Relaxed structures from a DFT study of Ga on Si's site next to Mg on Si's site in SiC (P63mc)

They can include metastable forms and reference structures, such as a clean host or a free molecule. Learned potentials proposed many of the starting structures, and made any amorphous part.

A periodic cell (C200GaMgSi198, charge -2, net moment 1 μB), relaxed in HSE06:
400
Lattice="15.3638 0 0 -7.6819 13.3055 0 0 0 20.1123" pbc="T T T"
Si 0 0 -0.002
Si 3.073 -0.001 -0.001
Si 12.291 -0.001 -0.001
Si -1.536 2.661 -0.001
Si 1.536 2.661 -0.001
Si 4.61 2.661 0.001
Si 7.682 2.66 0.002
Si 10.754 2.661 0.001
Si -3.072 5.322 0.001
Si 0 5.322 -0.001
Si 3.072 5.322 0.001
Si 6.145 5.322 0
Si 9.219 5.322 0
Si -4.608 7.983 0
Si -1.536 7.983 -0.001
Si 1.536 7.983 -0.001
Si 4.608 7.983 0
Si -3.073 10.643 0
Si 0 10.643 0.002
Si 3.073 10.643 0
Si -1.537 13.304 0.003
Si 1.536 13.304 0.003
C 0 0 1.883
C 3.072 0 1.883
C 6.145 0.001 1.887
C 9.219 0.001 1.887
C 12.292 0 1.883
C -1.536 2.662 1.883
C 1.536 2.662 1.883
C 4.609 2.661 1.886
C 7.682 2.661 1.886
C 10.755 2.661 1.886
C -3.072 5.323 1.885
C 0 5.323 1.884
C 3.072 5.323 1.885
C 6.146 5.323 1.885
C 9.218 5.323 1.885
C -4.609 7.985 1.884
C -1.536 7.984 1.885
C 1.536 7.984 1.885
C 4.608 7.985 1.884
C 7.682 7.985 1.881
C -6.146 10.645 1.883
C -3.073 10.645 1.884
C 0 10.645 1.886
C 3.073 10.645 1.884
C 6.146 10.645 1.883
Si 0 1.774 2.515
Si 3.072 1.774 2.514
Si 6.147 1.776 2.521
Si 9.217 1.776 2.521
Si 12.292 1.774 2.514
Si -1.536 4.435 2.516
Si 1.536 4.435 2.516
Si 4.609 4.436 2.516
Si 7.682 4.434 2.52
Si 10.754 4.436 2.516
Si -3.073 7.097 2.516
Si 0 7.097 2.516
Si 3.073 7.097 2.516
Si 6.146 7.098 2.513
Si 9.218 7.098 2.513
Si -4.609 9.759 2.514
Si -1.537 9.758 2.517
Si 1.536 9.758 2.517
Si 4.609 9.759 2.514
Si 7.682 9.758 2.514
Si -6.146 12.419 2.514
Si -3.073 12.419 2.516
Si 0 12.42 2.518
Si 3.073 12.419 2.516
Si 6.145 12.419 2.514
C 0 1.775 4.403
C 3.07 1.774 4.4
C 6.147 1.777 4.408
C 9.217 1.777 4.408
C 12.294 1.774 4.4
C -1.536 4.436 4.404
C 1.536 4.436 4.404
C 4.608 4.437 4.402
C 7.682 4.436 4.406
C 10.755 4.437 4.402
C -3.073 7.098 4.404
C 0 7.098 4.405
C 3.073 7.098 4.404
C 6.146 7.102 4.398
C 9.218 7.102 4.398
C -4.609 9.761 4.402
C -1.536 9.76 4.406
C 1.536 9.76 4.406
C 4.609 9.761 4.402
C 7.682 9.761 4.403
C -6.146 12.42 4.404
C -3.075 12.42 4.402
C 0 12.42 4.405
C 3.075 12.42 4.402
C 6.146 12.42 4.404
Si 0 0.001 5.029
Si 3.073 0.002 5.03
Si 6.144 0.003 5.032
Si 9.22 0.003 5.032
Si 12.291 0.002 5.03
Si -1.537 2.661 5.029
Si 1.537 2.661 5.029
Si 4.607 2.661 5.029
Si 10.757 2.661 5.029
Si -3.074 5.322 5.03
Si 0 5.322 5.03
Si 3.074 5.322 5.03
Si 6.147 5.328 5.028
Si 9.217 5.328 5.028
Si -4.611 7.987 5.026
Si -1.537 7.985 5.03
Si 1.537 7.985 5.03
Si 4.61 7.987 5.026
Si 7.682 7.986 5.028
Si -6.146 10.647 5.028
Si -3.074 10.648 5.029
Si 0 10.649 5.033
Si 3.074 10.648 5.029
Si 6.146 10.647 5.028
Si 7.682 2.665 5.058
C 0 0.002 6.912
C 3.071 0.001 6.912
C 6.139 0 6.904
C 9.224 0 6.904
C 12.293 0.002 6.912
C -1.534 2.662 6.91
C 1.534 2.662 6.91
C 4.599 2.659 6.898
C 7.682 2.668 6.94
C 10.764 2.659 6.898
C -3.071 5.323 6.91
C 0 5.323 6.912
C 3.07 5.323 6.91
C 6.143 5.338 6.896
C 9.221 5.338 6.896
C -4.608 7.992 6.904
C -1.536 7.986 6.912
C 1.536 7.986 6.912
C 4.608 7.992 6.904
C 7.682 7.99 6.909
C -6.146 10.648 6.911
C -3.074 10.647 6.91
C 0 10.648 6.915
C 3.074 10.647 6.91
C 6.146 10.648 6.912
Si 1.537 0.889 7.544
Si 4.612 0.893 7.544
Si 10.751 0.893 7.544
Si 13.827 0.889 7.544
Si 0 3.548 7.544
Si 3.073 3.547 7.549
Si 12.29 3.547 7.549
Si -1.537 6.211 7.543
Si 1.537 6.211 7.543
Si 4.607 6.218 7.541
Si 7.682 6.209 7.544
Si 10.757 6.218 7.541
Si -3.074 8.875 7.542
Si 0 8.875 7.544
Si 3.074 8.875 7.542
Si 6.146 8.872 7.543
Si 9.218 8.872 7.543
Si -4.609 11.535 7.544
Si -1.539 11.538 7.549
Si 1.539 11.538 7.55
Si 4.609 11.535 7.544
Si 7.682 11.533 7.543
Si 7.682 0.874 7.569
Si 6.121 3.568 7.563
Si 9.243 3.568 7.563
C 7.682 0.707 9.394
C 1.533 0.886 9.435
C 4.608 0.89 9.433
C 10.756 0.89 9.433
C 13.831 0.886 9.435
C 0 3.549 9.434
C 3.032 3.547 9.437
C 12.331 3.547 9.437
C 5.968 3.658 9.373
C 9.396 3.658 9.373
C -1.53 6.214 9.431
C 1.53 6.214 9.431
C 7.682 6.213 9.429
C 4.577 6.257 9.417
C 10.787 6.257 9.417
C -3.069 8.878 9.431
C 0 8.871 9.433
C 3.069 8.878 9.431
C 6.145 8.876 9.433
C 9.219 8.876 9.433
C -4.612 11.533 9.435
C -1.556 11.506 9.437
C 1.556 11.506 9.437
C 4.612 11.533 9.435
C 7.682 11.533 9.434
Si 4.6 2.686 10.04
Mg 7.682 2.702 10.002
Si 10.764 2.686 10.04
Si -3.07 5.327 10.048
Si 3.07 5.327 10.048
Si 6.103 5.339 10.035
Si 9.261 5.339 10.035
Si 0 10.648 10.05
Si -1.528 13.29 10.045
Si 1.528 13.29 10.045
Si 0 0 10.054
Si 3.078 0.005 10.053
Si 12.285 0.005 10.053
Si -1.526 2.663 10.055
Si 1.525 2.663 10.055
Si 0 5.324 10.052
Si -4.599 7.997 10.053
Si -1.536 7.986 10.051
Si 1.536 7.986 10.051
Si 4.599 7.997 10.053
Si 7.682 7.975 10.053
Si -6.146 10.645 10.055
Si -3.077 10.639 10.055
Si 3.076 10.639 10.055
Si 6.146 10.645 10.055
C 0 -0.001 11.943
C -1.53 2.659 11.945
C 1.53 2.658 11.945
C 4.602 2.658 11.942
C 10.762 2.658 11.942
C -3.052 5.322 11.939
C 0 5.322 11.941
C 3.052 5.322 11.939
C 6.046 5.381 11.895
C 9.317 5.381 11.895
C -4.598 8.004 11.942
C -1.534 7.984 11.94
C 1.534 7.984 11.94
C 4.598 8.004 11.942
C 7.682 7.982 11.941
C -6.147 10.645 11.943
C -3.077 10.64 11.944
C 0 10.642 11.942
C 3.077 10.64 11.944
C 6.147 10.645 11.943
C -4.613 13.303 11.943
C -1.553 13.275 11.943
C 1.553 13.275 11.943
C 4.613 13.303 11.943
C 7.682 2.537 12.172
Ga 7.682 4.471 12.543
Si 6.112 1.731 12.589
Si 9.252 1.73 12.589
Si 0 1.772 12.571
Si 3.073 1.777 12.565
Si 12.291 1.777 12.566
Si -1.532 4.435 12.565
Si 1.532 4.435 12.565
Si 4.605 4.445 12.554
Si 10.758 4.445 12.554
Si -3.073 7.096 12.563
Si 0 7.096 12.565
Si 3.073 7.096 12.563
Si 6.129 7.094 12.553
Si 9.235 7.094 12.554
Si 7.682 9.75 12.566
Si -4.607 9.759 12.57
Si -1.537 9.757 12.566
Si 1.537 9.757 12.566
Si 4.607 9.759 12.57
Si -6.146 12.417 12.568
Si -3.078 12.407 12.568
Si 0 12.418 12.567
Si 3.078 12.407 12.568
Si 6.146 12.417 12.568
C 0 1.771 14.466
C 3.068 1.771 14.464
C 6.129 1.759 14.492
C 9.235 1.759 14.492
C 12.296 1.771 14.464
C -1.535 4.434 14.463
C 1.535 4.434 14.463
C 4.608 4.433 14.461
C 10.756 4.433 14.461
C -3.072 7.095 14.461
C 0 7.095 14.461
C 3.072 7.095 14.461
C 6.144 7.092 14.459
C 9.22 7.092 14.459
C -4.611 9.755 14.465
C -1.537 9.755 14.463
C 1.537 9.755 14.463
C 4.611 9.755 14.465
C 7.682 9.754 14.462
C -6.147 12.416 14.463
C -3.077 12.411 14.466
C 0 12.416 14.467
C 3.077 12.411 14.466
C 6.147 12.416 14.463
C 7.682 4.429 14.573
Si -1.536 2.66 15.081
Si 1.536 2.66 15.081
Si 4.604 2.662 15.085
Si 7.682 2.658 15.087
Si 10.76 2.662 15.085
Si 0 5.32 15.08
Si 3.077 5.319 15.078
Si 6.15 5.315 15.09
Si 9.214 5.315 15.09
Si 12.287 5.319 15.078
Si -1.538 7.981 15.079
Si 1.538 7.981 15.079
Si 4.613 7.977 15.078
Si 7.682 7.974 15.073
Si 10.751 7.977 15.078
Si -3.075 10.64 15.083
Si 0 10.643 15.081
Si 3.075 10.64 15.083
Si 6.147 10.641 15.08
Si 9.217 10.641 15.08
Si -7.682 13.303 15.082
Si -4.61 13.304 15.081
Si -1.54 13.297 15.091
Si 1.54 13.297 15.091
Si 4.61 13.304 15.081
C 7.682 2.647 16.986
C -1.536 2.66 16.971
C 1.536 2.66 16.971
C 4.606 2.661 16.976
C 10.758 2.661 16.976
C -3.071 5.322 16.971
C 0 5.322 16.97
C 3.071 5.322 16.97
C 6.137 5.325 16.985
C 9.227 5.325 16.985
C -4.608 7.981 16.97
C -1.536 7.982 16.969
C 1.536 7.982 16.969
C 4.608 7.981 16.97
C 7.682 7.98 16.967
C -3.073 10.641 16.972
C 0 10.641 16.972
C 3.073 10.641 16.972
C 6.146 10.642 16.97
C 9.218 10.642 16.97
C -7.682 13.304 16.97
C -4.61 13.304 16.971
C -1.537 13.298 16.979
C 1.537 13.298 16.979
C 4.609 13.304 16.971
Si 1.537 0.886 17.597
Si 4.61 0.886 17.599
Si 7.682 0.882 17.606
Si 10.754 0.886 17.599
Si 13.827 0.886 17.597
Si 0 3.547 17.597
Si 3.073 3.548 17.599
Si 6.147 3.546 17.6
Si 9.216 3.546 17.6
Si 12.291 3.548 17.599
Si -1.537 6.208 17.596
Si 1.537 6.208 17.596
Si 4.607 6.208 17.603
Si 7.682 6.205 17.598
Si 10.757 6.208 17.603
Si -3.074 8.868 17.597
Si 0 8.868 17.597
Si 3.074 8.868 17.597
Si 6.146 8.866 17.594
Si 9.218 8.866 17.594
Si -4.609 11.529 17.597
Si -1.537 11.527 17.601
Si 1.537 11.527 17.601
Si 4.609 11.529 17.597
Si 7.682 11.529 17.596
C 1.536 0.887 19.49
C 4.609 0.886 19.492
C 7.682 0.882 19.498
C 10.755 0.886 19.492
C 13.828 0.887 19.49
C 0 3.548 19.49
C 3.072 3.548 19.492
C 6.145 3.547 19.494
C 9.219 3.547 19.494
C 12.292 3.548 19.492
C -1.536 6.209 19.49
C 1.536 6.209 19.49
C 4.606 6.21 19.495
C 7.682 6.209 19.492
C 10.758 6.21 19.495
C -3.072 8.869 19.49
C 0 8.869 19.49
C 3.072 8.869 19.49
C 6.145 8.87 19.489
C 9.219 8.87 19.489
C -4.609 11.53 19.49
C -1.536 11.529 19.494
C 1.536 11.529 19.494
C 4.609 11.53 19.49
C 7.682 11.531 19.489
Si 7.682 7.982 20.11
Si -6.146 10.643 20.11
Si 6.145 10.643 20.11

A periodic cell (C200GaMgSi198, net moment 3 μB), relaxed in DD-r2SCAN (15.1% exact exchange):
400
Lattice="15.3472 0 0 -7.6736 13.291 0 0 0 20.0951" pbc="T T T"
Si 3.069 0.001 0
Si 6.138 0.001 0
Si 1.534 2.658 -0.002
Si 4.604 2.659 0.002
Si 7.673 2.658 -0.002
Si -3.07 5.318 -0.001
Si 3.069 5.317 0.002
Si 6.138 5.317 0.002
Si -4.604 7.976 -0.001
Si -1.536 7.976 -0.001
Si 1.535 7.975 0.001
Si 4.604 7.975 0.001
Si 7.673 7.975 0.001
Si -6.139 10.634 -0.001
Si -3.07 10.634 0
Si -0.001 10.634 -0.001
C 0.001 0.002 1.88
C 3.069 0.001 1.883
C 6.138 0.001 1.883
C 9.207 0.002 1.88
C 12.277 0.003 1.878
C -1.535 2.659 1.88
C 1.534 2.657 1.878
C 4.604 2.66 1.884
C 7.673 2.657 1.878
C 10.743 2.659 1.88
C -3.07 5.318 1.881
C -0.003 5.318 1.877
C 3.068 5.318 1.884
C 6.139 5.318 1.884
C 9.21 5.318 1.877
C -4.604 7.976 1.882
C -1.536 7.976 1.882
C 1.535 7.975 1.883
C 4.604 7.977 1.883
C 7.673 7.975 1.883
C -6.139 10.635 1.882
C -3.07 10.634 1.883
C -0.001 10.635 1.882
C 3.067 10.636 1.878
C 6.14 10.636 1.878
Si -0.001 1.774 2.508
Si 3.069 1.774 2.512
Si 6.138 1.774 2.512
Si 9.208 1.774 2.508
Si 12.277 1.774 2.508
Si -1.536 4.431 2.509
Si 1.53 4.429 2.506
Si 4.604 4.432 2.517
Si 7.677 4.429 2.506
Si 10.743 4.432 2.509
Si -3.07 7.089 2.51
Si -0.001 7.088 2.508
Si 3.071 7.09 2.516
Si 6.136 7.09 2.516
Si 9.209 7.088 2.508
Si -4.605 9.748 2.511
Si -1.535 9.748 2.511
Si 1.534 9.748 2.509
Si 7.673 9.748 2.509
Si 4.604 9.752 2.504
Si -6.139 12.407 2.511
Si -3.07 12.407 2.512
Si -0.001 12.407 2.511
Si 3.069 12.409 2.505
Si 6.139 12.409 2.505
C -0.003 1.773 4.396
C 3.068 1.774 4.402
C 6.139 1.774 4.402
C 9.21 1.773 4.396
C 12.277 1.776 4.397
C -1.538 4.431 4.397
C 1.522 4.426 4.384
C 4.604 4.433 4.404
C 7.685 4.426 4.384
C 10.746 4.431 4.397
C -3.07 7.089 4.399
C -0.004 7.088 4.396
C 3.071 7.091 4.407
C 6.136 7.091 4.407
C 9.211 7.088 4.396
C -4.605 9.748 4.401
C -1.535 9.748 4.401
C 1.534 9.75 4.398
C 7.673 9.75 4.398
C 4.604 9.761 4.386
C -6.139 12.407 4.401
C -3.07 12.407 4.402
C -0.001 12.407 4.401
C 3.068 12.415 4.392
C 6.139 12.415 4.392
Si -0.001 0.005 5.018
Si 3.069 0.004 5.022
Si 6.138 0.004 5.022
Si 9.208 0.005 5.018
Si 12.277 0.006 5.016
Si -1.536 2.66 5.018
Si 1.53 2.66 5.019
Si 4.604 2.664 5.026
Si 7.677 2.66 5.019
Si 10.743 2.66 5.018
Si -3.07 5.317 5.02
Si -0.004 5.314 5.019
Si 3.054 5.309 5.024
Si 6.153 5.309 5.024
Si 9.211 5.314 5.019
Si -4.604 7.975 5.019
Si -1.536 7.975 5.019
Si 1.532 7.972 5.013
Si 4.604 7.994 5.029
Si 7.675 7.972 5.013
Si -6.14 10.635 5.02
Si -3.07 10.635 5.021
Si 0 10.635 5.02
Si 3.069 10.645 5.007
Si 6.138 10.645 5.007
C 0 0.006 6.902
C 3.069 0.001 6.907
C 6.138 0.001 6.907
C 9.207 0.006 6.902
C 12.277 0.008 6.902
C 1.522 2.644 6.903
C 7.685 2.644 6.903
C 4.604 2.662 6.91
C 10.745 2.659 6.904
C 13.809 2.659 6.904
C -3.07 5.317 6.905
C -0.022 5.317 6.905
C 2.972 5.264 6.87
C 6.235 5.264 6.87
C 9.229 5.317 6.905
C -4.601 7.975 6.904
C -1.539 7.975 6.904
C 1.523 7.971 6.894
C 7.684 7.971 6.894
C 4.604 8.087 6.903
C -6.138 10.636 6.907
C -3.07 10.634 6.906
C -0.002 10.635 6.907
C 3.058 10.668 6.889
C 6.149 10.668 6.889
Si 1.531 0.886 7.531
Si 4.604 0.892 7.533
Si 7.676 0.886 7.531
Si 10.742 0.891 7.531
Si 13.813 0.891 7.531
Si -0.004 3.544 7.53
Si 3.052 3.543 7.524
Si 6.155 3.543 7.524
Si 9.211 3.544 7.53
Si 12.277 3.546 7.532
Si -1.542 6.202 7.532
Si 1.524 6.188 7.522
Ga 4.604 6.192 7.504
Si 7.683 6.188 7.522
Si 10.749 6.202 7.532
Si -3.07 8.862 7.531
Si -0.004 8.86 7.528
Si 3.045 8.897 7.489
Si 6.163 8.897 7.489
Si 9.212 8.861 7.528
Si -4.603 11.522 7.533
Si -1.537 11.521 7.533
Si 1.528 11.533 7.527
Si 4.604 11.53 7.522
Si 7.679 11.533 7.527
C 2.858 8.987 9.347
C 6.349 8.987 9.347
C 1.534 0.883 9.424
C 4.604 0.882 9.426
C 7.673 0.883 9.424
C 10.743 0.89 9.424
C 13.811 0.89 9.424
C -0.005 3.542 9.425
C 3.053 3.514 9.424
C 6.154 3.514 9.424
C 9.212 3.542 9.425
C 12.277 3.545 9.425
C -1.539 6.201 9.426
C 1.529 6.196 9.427
C 7.679 6.196 9.427
C 10.747 6.201 9.426
C -3.07 8.863 9.423
C -0.027 8.864 9.422
C 9.234 8.864 9.422
C -4.602 11.52 9.425
C -1.538 11.52 9.425
C 1.517 11.544 9.422
C 4.604 11.526 9.421
C 7.69 11.544 9.422
C 4.604 5.946 9.469
Mg 4.604 7.966 9.935
Si 0.001 0.015 10.05
Si 3.07 0 10.046
Si 6.138 0 10.046
Si 9.206 0.015 10.05
Si 12.277 0.01 10.046
Si 1.523 2.649 10.049
Si 7.684 2.649 10.049
Si 4.604 2.653 10.043
Si 10.745 2.661 10.046
Si 13.81 2.661 10.047
Si -0.008 5.312 10.047
Si 9.215 5.312 10.047
Si 12.277 5.314 10.048
Si -4.592 7.968 10.05
Si -1.548 7.968 10.05
Si -6.134 10.637 10.046
Si -3.07 10.634 10.046
Si -0.006 10.637 10.046
Si 3.032 5.273 10.081
Si 6.175 5.273 10.081
Si 1.495 7.958 10.056
Si 7.712 7.958 10.056
Si 3.057 10.676 10.056
Si 6.151 10.676 10.056
C -0.001 0.001 11.933
C 3.069 -0.001 11.931
C 6.139 -0.001 11.931
C 9.209 0.001 11.933
C 12.277 0.001 11.932
C 1.529 2.653 11.936
C 4.604 2.657 11.931
C 7.678 2.653 11.936
C 10.744 2.657 11.933
C 13.811 2.657 11.933
C -3.07 5.315 11.933
C -0.005 5.313 11.935
C 9.212 5.313 11.935
C -4.602 7.973 11.933
C -1.538 7.973 11.933
C 1.527 7.971 11.935
C 7.68 7.971 11.935
C -6.139 10.632 11.93
C -3.07 10.632 11.931
C 0 10.632 11.93
C 3.067 10.638 11.935
C 6.14 10.638 11.935
C 3.051 5.301 11.959
C 6.156 5.301 11.959
C 4.604 7.97 12.106
Si -0.003 1.771 12.565
Si 3.068 1.771 12.561
Si 6.139 1.771 12.561
Si 9.21 1.771 12.565
Si 12.277 1.773 12.562
Si -1.538 4.428 12.563
Si 1.522 4.42 12.576
Si 4.604 4.425 12.568
Si 7.685 4.42 12.576
Si 10.745 4.428 12.563
Si -3.07 7.086 12.564
Si -0.008 7.084 12.566
Si 3.047 7.071 12.574
Si 6.16 7.071 12.574
Si 9.215 7.084 12.566
Si -4.604 9.746 12.56
Si -1.536 9.746 12.56
Si 1.532 9.747 12.561
Si 7.676 9.747 12.561
Si 4.604 9.765 12.573
Si -6.139 12.406 12.56
Si -3.07 12.405 12.559
Si -0.001 12.406 12.56
Si 3.068 12.411 12.565
Si 6.139 12.411 12.565
C -4.605 9.746 14.45
C -1.535 9.746 14.45
C -6.14 12.405 14.45
C -3.07 12.405 14.449
C 0 12.404 14.45
C -0.002 1.771 14.453
C 3.068 1.772 14.451
C 6.139 1.772 14.451
C 9.209 1.771 14.453
C 12.277 1.772 14.451
C -1.537 4.429 14.452
C 1.528 4.425 14.461
C 4.604 4.428 14.457
C 7.679 4.425 14.461
C 10.744 4.429 14.452
C -3.07 7.087 14.452
C -0.003 7.087 14.454
C 3.061 7.083 14.468
C 6.146 7.083 14.468
C 9.211 7.087 14.454
C 1.534 9.746 14.451
C 7.673 9.746 14.451
C 4.604 9.755 14.466
C 3.068 12.406 14.453
C 6.139 12.406 14.452
Si 0 0 15.073
Si 3.069 0 15.071
Si 6.138 -0.001 15.071
Si 9.207 0 15.073
Si 12.277 0.001 15.074
Si 1.533 2.654 15.077
Si 4.604 2.655 15.074
Si 7.675 2.654 15.077
Si 10.743 2.657 15.074
Si 13.811 2.657 15.074
Si -3.07 5.315 15.074
Si -0.004 5.314 15.077
Si 3.066 5.309 15.079
Si 6.142 5.309 15.079
Si 9.211 5.314 15.077
Si -4.603 7.975 15.073
Si -1.537 7.975 15.073
Si 1.528 7.975 15.078
Si 4.604 7.974 15.072
Si 7.679 7.975 15.078
Si -6.138 10.633 15.072
Si -3.07 10.633 15.071
Si -0.002 10.633 15.072
Si 3.066 10.636 15.077
Si 6.142 10.636 15.077
C 0 0 16.955
C 3.069 -0.001 16.955
C 6.138 -0.001 16.955
C 9.207 0 16.955
C 12.277 0 16.955
C -1.535 2.658 16.956
C 1.534 2.656 16.958
C 4.604 2.657 16.957
C 7.673 2.656 16.958
C 10.743 2.658 16.956
C -3.07 5.317 16.956
C -0.002 5.317 16.958
C 3.068 5.315 16.96
C 6.139 5.315 16.96
C 9.209 5.317 16.958
C -4.604 7.975 16.956
C -1.536 7.975 16.956
C 1.533 7.975 16.959
C 4.604 7.974 16.956
C 7.675 7.975 16.959
C -6.139 10.633 16.955
C -3.07 10.633 16.954
C -0.001 10.633 16.955
C 3.068 10.633 16.958
C 6.14 10.633 16.958
Si 1.535 0.885 17.585
Si 4.604 0.885 17.585
Si 7.672 0.885 17.585
Si 10.742 0.886 17.584
Si 13.812 0.886 17.584
Si -0.001 3.544 17.585
Si 3.069 3.542 17.587
Si 6.138 3.542 17.587
Si 9.208 3.544 17.585
Si 12.277 3.544 17.584
Si -1.536 6.203 17.585
Si 1.534 6.202 17.587
Si 4.604 6.202 17.587
Si 7.674 6.202 17.587
Si 10.743 6.203 17.585
Si -3.07 8.862 17.584
Si -0.002 8.862 17.586
Si 3.069 8.86 17.585
Si 6.138 8.86 17.585
Si 9.209 8.862 17.586
Si -4.604 11.519 17.584
Si -1.536 11.519 17.584
Si 1.532 11.519 17.585
Si 4.604 11.519 17.584
Si 7.675 11.519 17.585
C 1.535 0.886 19.472
C 4.604 0.886 19.474
C 7.672 0.886 19.472
C 10.742 0.887 19.472
C 13.812 0.887 19.472
C 0 3.544 19.473
C 3.069 3.544 19.475
C 6.138 3.545 19.475
C 9.208 3.544 19.473
C 12.277 3.545 19.472
C -1.536 6.204 19.472
C 1.534 6.203 19.474
C 4.604 6.203 19.475
C 7.673 6.203 19.474
C 10.743 6.204 19.472
C -3.07 8.862 19.473
C -0.001 8.862 19.474
C 3.069 8.861 19.474
C 6.138 8.861 19.474
C 9.208 8.862 19.474
C -4.604 11.52 19.473
C -1.536 11.52 19.473
C 1.533 11.52 19.472
C 4.604 11.52 19.472
C 7.674 11.52 19.472
Si 0 0.001 20.093
Si 9.207 0.001 20.093
Si 12.277 0.001 20.091
Si -1.535 2.659 20.093
Si 10.742 2.659 20.093
Si -0.002 5.317 20.093
Si 9.209 5.317 20.093
Si 3.068 10.634 20.092
Si 6.139 10.634 20.092
